Calculated properties

Pt in place of one Si atom in the top plane of the Si/Ti-terminated C54-TiSi2(131) surface, axes a < b < c
functional: RPBE on rescaled rev-vdW-DF2 geometries
remark: the same calculation in rev-vdW-DF2 missed its lab check on pure metals
substitution energy (Pt taken from solid Pt, Si returned to solid Si): -0.16 eV
segregation energy (from the like site 4.6 Å deep, negative if this site is favored): -0.85 eV

O in place of one Si atom 4.5 Å below the Si-terminated hexagonal MoSi2(10-11) surface, O relaxes off the site
functional: RPBE on rescaled rev-vdW-DF2 geometries
remark: the same calculation in rev-vdW-DF2 missed its lab check on pure metals
substitution energy (O taken from gaseous H2O minus H2, Si returned to solid Si): 3.44 eV

Ag_Rh in Rh(110) (site depth 4.0 Å)
functional: BEEF-vdW on rescaled rev-vdW-DF2 geometries
remark: the same calculation in rev-vdW-DF2 missed its lab check on pure metals
substitution energy (Ag taken from solid Ag, Rh returned to solid Rh): 1.04 eV
segregation energy (from the like site 5.2 Å deep, negative if this site is favored): -0.05 eV

substitutional titanium impurity on a host site 2.3 Å below the stepped (101̄5) face of ruthenium
functional: BEEF-vdW on rescaled rev-vdW-DF2 geometries
remark: the same calculation in rev-vdW-DF2 missed its lab check on pure metals
substitution energy (Ti taken from solid Ti, Ru returned to solid Ru): -1.58 eV
segregation energy (from the like site 3.9 Å deep, negative if this site is favored): -0.37 eV

Pt substituting for one Si atom in the top layer of the Ni/Si-terminated NiSi(010) surface, axes b < a < c
functional: r2SCAN+rVV10 on rescaled rev-vdW-DF2 geometries
remark: the same calculation in rev-vdW-DF2 missed its lab check on pure metals
substitution energy (Pt taken from solid Pt, Si returned to solid Si): 0.54 eV
segregation energy (from the like site 5.0 Å deep, negative if this site is favored): -1.07 eV